DFT results

At the HSE06 level, I4 In1 Na1 Rb2 (P2/m) shows an average nearest-neighbor distance around I (CN = 6) of 3.568 Å.

At the r2SCAN level, Cl3 Ga1 I2 Na4 (Cm) shows an average nearest-neighbor distance around I (CN = 6) of 3.170 Å and an average nearest-neighbor distance around Cl (CN = 6) of 2.939 Å.

At the r2SCAN level, Ca4TeSI2 (P2/m) shows an average nearest-neighbor distance around I (CN = 6) of 3.326 Å.

At the HSE06 level, I4 In1 K1 Rb2 (P2/m) shows an average nearest-neighbor distance around I (CN = 6) of 3.638 Å.

According to HSE06, I4 In2 K1 Na1 (P2/m) has an average nearest-neighbor distance around I (CN = 6) of 3.482 Å.